C₁₂H₄₄Cl₆N₆O₄ in P1̄, triclinic by r2SCAN+rVV10 => C 2p electron count per atom (filled states) 2.9, C 2p-band center vs. VBM (occupied states) -5.12 eV, H 1s electron count per atom (filled states) 0.6, H 1s-band center vs. VBM (occupied states) -5.60 eV, O 2p electron count per atom (filled states) 5.0, O 2p-band center vs. VBM (occupied states) -3.51 eV
CsCeTe₂ in R3̄m, rhombohedral by HSE06 => calculated energy gap 2.23 eV